Calculated properties

Ir(111) (clean surface), Cl atom (bonded to Ta) of intact adsorbed TaCl5, at a coverage of 0.98/nm²
functional: r2SCAN ΔSCF on r2SCAN+rVV10 geometries
remark: not checked against measurements; a charge-transfer final state, so the main line may lie higher
ΔE_B(Cl 2p3/2) + Φ(adsorbate-free surface), relative to the average over 5 Cl bonded to Ta in gaseous TaCl5: -2.51 eV
final-state (screening) part of the Cl 2p3/2 shift (relative to Cl bonded to Ta in gaseous TaCl5, a mean over 5 such atoms, after adding the adsorbate-free surface's work function): -1.97 eV

clean cubic TaN(100) in a distorted geometry, Cl atom (in Cl2Ge; bonded to Ge, and to Ta of the surface; one of 2 alike) of reacted GeCl4 (split into Cl2Ge (on Ta) and 2 × Cl (on Ta)), at a coverage of 0.65/nm²
functional: PBEsol ΔSCF on r2SCAN+rVV10 geometries
remark: not checked against measurements; the thin slab distorts; the surface is metastable, as it has a lower form; the slab is probably too thin, so it may be 0.4 eV off; other products may be lower
Cl 2p3/2 BE shift (after adding the work function of the surface without adsorbates, reference: Cl attached to Ge in GeCl4 vapor): -4.11 eV

bare Cu(111), Cl atom (bonded to Al; Cl-Al 2.18 Å) of intact adsorbed Al2Cl6, coverage 1.14 per nm²
functional: r2SCAN ΔSCF on r2SCAN+rVV10 geometries
remark: not checked against measurements; partly dissociated, with a bond stretched by over 18%; at best metastable, as a reacted form is lower
Cl 2p3/2 BE shift (after adding the work function of the surface without adsorbates, reference: Cl attached to Al in Al2Cl6 vapor): -2.87 eV
Cl 2p3/2 BE shift, initial-state part (adsorbate-free surface WF added, reference: Cl bonded to Al in gas-phase Al2Cl6): -0.24 eV
electronic relaxation part of the work-function-corrected chlorine 2p3/2 XPS shift vs. Cl attached to Al in Al2Cl6 vapour (Φ of the adsorbate-free surface added): -2.63 eV

hydroxylated m-HfO2(-111) with terminal and bridging OH coverages of 2.3 and 2.3 nm⁻², Cl atom (in Cl4W; bonded to W, and to Hf of the surface; Cl-W 2.64 Å, Cl-surface Hf 2.59 Å) of the adsorbed product of the step O-H* + WCl5 → O-WCl4* + HCl, at a coverage of 0.76/nm²
functional: HSE06 ΔSCF on r2SCAN+rVV10 geometries
remark: not checked against measurements; the product may have lower forms
Cl 2p3/2 binding energy shift relative to Cl bonded to H in gas-phase HCl: -3.70 eV

clean anatase TiO2(101), Cl atom (bonded to Hf) of intact adsorbed HfCl4, at a coverage of 0.86/nm²
functional: r2SCAN ΔSCF on r2SCAN+rVV10 geometries
remark: not checked against measurements
Cl 2p3/2 binding energy shift relative to Cl bonded to Hf in gas-phase HfCl4: -2.69 eV
initial-state component of the Cl 2p3/2 binding energy shift with respect to Cl bound to Hf in gaseous HfCl4: -1.39 eV
final-state effect on the Cl 2p3/2 core-electron binding energy shift from Cl bonded to Hf in gaseous HfCl4: -1.30 eV

bare, unpassivated (100) MgO, Cl atom (bonded to Mg of the surface) of the adsorbed product of the step TiCl4 → TiCl3* + Cl*, at a coverage of 0.71/nm²
functional: r2SCAN ΔSCF on r2SCAN+rVV10 geometries
remark: not checked against measurements; the product may have lower forms
Cl 2p3/2 binding energy shift relative to Cl bonded to Ti in gas-phase TiCl4: -5.16 eV
initial-state component of the Cl 2p3/2 binding energy shift with respect to Cl bound to Ti in gaseous TiCl4: -4.74 eV
final-state effect on the Cl 2p3/2 core-electron binding energy shift from Cl bonded to Ti in gaseous TiCl4: -0.42 eV

low-cristobalite SiO2 (101) facet terminated by single silanols at 4.9/nm², Cl atom (in Cl3HOTa; bonded to Ta; Cl-Ta 2.26 Å) of the adsorbed product of the step O-TaCl4* + H2O → O-TaCl3(OH)* + HCl (earlier: TaCl5 binds at O-H and loses Cl as HCl), at a coverage of 0.61/nm²
functional: r2SCAN ΔSCF on r2SCAN+rVV10 geometries
remark: not checked against measurements; the product may have lower forms
E_B(Cl 2p3/2) minus mean E_B of the 5 Cl bonded to Ta in gaseous TaCl5: -0.47 eV
initial-state term of the Cl 2p3/2 core-level binding-energy shift relative to Cl with an Ta neighbour in gaseous TaCl5, averaged over 5 such atoms: 0.03 eV
ΔE_FS(Cl 2p3/2) relative to the mean over 5 Cl atoms bonded to Ta in gaseous TaCl5: -0.50 eV

Rh(111) (clean surface), Cl atom (bonded to 3 Rh of the surface; one of 2 alike) of the adsorbed product of the step TiCl3* → TiCl2* + Cl* (earlier: TiCl4 dissociates at its bond to Cl), at a coverage of 1.01/nm²
functional: r2SCAN ΔSCF on r2SCAN+rVV10 geometries
remark: not checked against measurements; the product may have lower forms
Cl 2p3/2 BE shift (after adding the work function of the surface without adsorbates, reference: Cl attached to Ti in TiCl4 vapor): -2.32 eV
Cl 2p3/2 BE shift, initial-state part (adsorbate-free surface WF added, reference: Cl bonded to Ti in gas-phase TiCl4): 0.68 eV
electronic relaxation part of the work-function-corrected chlorine 2p3/2 XPS shift vs. Cl attached to Ti in TiCl4 vapour (Φ of the adsorbate-free surface added): -3.00 eV

Si0.5Ge0.5(100) surface with OH bound to the Si atom and H to the Ge atom of each dimer, on alternating sides of the row, Cl atom (bonded to Hf; one of 4 alike) of intact adsorbed HfCl4, at a coverage of 0.82/nm²
functional: PBEsol ΔSCF on r2SCAN+rVV10 geometries
remark: not checked against measurements; one random arrangement of the alloy
Cl 2p3/2 binding energy shift relative to Cl bonded to Hf in gas-phase HfCl4: -2.07 eV